Compound & System & Theory & Remark & Lower bound on the orders of magnitude by which uptake is faster on W(110) than on HfO$_2$ at 150 °C & Lower bound on the orders of magnitude by which uptake is faster on W(110) than on HfO$_2$ at 250 °C & Lower bound on the orders of magnitude by which uptake is faster on W(110) than on HfO$_2$ at 350 °C & Upper bound on log10 of the uptake-rate ratio, W(110) to HfO$_2$, at 150 °C & Upper bound on log10 of the uptake-rate ratio, W(110) to HfO$_2$, at 250 °C & Upper bound on log10 of the uptake-rate ratio, W(110) to HfO$_2$, at 350 °C \\
\hline
bare W(110) versus amorphous HfO2 with 6.7 OH per nm² & initial uptake of tetrakis(dimethylamido)hafnium after the inhibitor trimethoxy(phenyl)silane (100 Pa; a full layer wherever it stays), precursor at 10 Pa & transition-state theory on optB88-vdW//r2SCAN+rVV10 (no better than guessing on published processes) & r2SCAN+rVV10 missed its lab check on sticking probabilities; first steps on ideal surfaces, not a film's selectivity; one patch of a glass that a learned potential made; the limits are for a further step that takes 1 s or no time; this approach missed its lab check on selectivity; uptake on HfO2 is rough; uptake on W(110) may be too high & 13.1 & 10.7 & 9.1 & 26.0 & 23.7 & 22.2 \\